DFT results

formula  symmetry  functional  result
RaNiH6  R-3m, No. 166  r2SCAN meta-GGA  mean Bader charge on radium atoms 1.60 e; mean Bader charge on nickel atoms 0.37 e; mean Bader charge on hydrogen atoms -0.33 e
CaLaNiSi  R3m, No. 160  r²SCAN+rVV10  mean Bader charge on calcium atoms 1.14 e; mean Bader charge on lanthanum atoms 0.75 e; mean Bader charge on nickel atoms -0.98 e; mean Bader charge on silicon atoms -0.92 e
Cu2AlSe2S  Cc, No. 9  r2SCAN meta-GGA  mean Bader charge on copper atoms 0.53 e; mean Bader charge on aluminum atoms 2.24 e; mean Bader charge on selenium atoms -1.10 e; mean Bader charge on sulfur atoms -1.11 e
InTe3  Cmcm, No. 63  r²SCAN+rVV10  mean Bader charge on indium atoms 0.76 e; mean Bader charge on tellurium atoms -0.25 e